First-principles data

- trigonal Ga2Al2Ca in P-3m1, no. 164: GGA-PBEsol product of resistivity and electron mean free path along the c direction 21.71 10⁻¹⁶ Ω m²
- rhombohedral Al4PAs3 in R3m, no. 160: DFT-LDA hole effective mass (harmonic mean over directions) 0.269 m₀